DFT results

Within HSE06+D3, Cd2TeSe (space group #115) is found to have a formation energy from the elements of -0.57 eV per atom.
Within r2SCAN+rVV10, Cu2MgSiSe4 (space group #121) is found to have a formation energy from the elements of -0.63 eV per atom.
ZrPd6Au (space group #123) was studied in PBEsol, where its formation energy from the elements equals -0.49 eV per atom.
Within r2SCAN+rVV10, TaGa (space group #63) is found to have a formation energy from the elements of -0.29 eV per atom.
Sc2GaS (space group #194) was studied in r2SCAN+rVV10, where its formation energy from the elements equals -1.35 eV per atom.
BaCrF5 (space group #19) was studied in r2SCANh, where its formation energy from the elements equals -3.72 eV per atom.
C15 TiCr2 was studied in r²SCAN, where its formation energy from the elements equals 0.08 eV per atom.
Within r²SCAN, FeHf7Zr8O32 (space group #121) is found to have a formation energy from the elements of -3.56 eV per atom.
Within r2SCAN+U, BaNiF4 (space group #36) is found to have a formation energy from the elements of -3.27 eV per atom.
CoNi2Bi2S2 (space group #12) was studied in r²SCAN, where its formation energy from the elements equals -0.26 eV per atom.
Ag6ZnSn (space group #38) was studied in r²SCAN, where its formation energy from the elements equals 0.03 eV per atom.
Within r²SCAN, Sc5Pd2Ga5 (space group #71) is found to have a formation energy from the elements of -0.75 eV per atom.